DFT results

an isolated Fe⁰–Ga⁰ atom pair (lowest state found, referenced to the free atoms) was studied in scalar-relativistic CCSD(T) (remark: not checked against measurements), where its interatomic potential at 1 Å equals 94.40 eV, its interatomic potential at 1.2 Å equals 37.79 eV, its interatomic potential at 1.3 Å equals 23.97 eV, its interatomic potential at 1.4 Å equals 15.23 eV, its interatomic potential at 1.5 Å equals 9.649 eV and its interatomic potential at 1.8 Å equals 1.879 eV.
an isolated Mg⁰–Ti⁰ atom pair (lowest state found, referenced to the free atoms) was studied in scalar-relativistic r2SCAN (remark: not checked against measurements; r2SCAN's free Ti atom has a configuration that isn't the lowest in CCSD(T)), where its interatomic potential at 0.8 Å equals 147.3 eV, its interatomic potential at 0.9 Å equals 101.6 eV, its interatomic potential at 1 Å equals 67.75 eV, its interatomic potential at 1.1 Å equals 44.47 eV, its interatomic potential at 1.2 Å equals 29.41 eV and its interatomic potential at 1.3 Å equals 19.87 eV.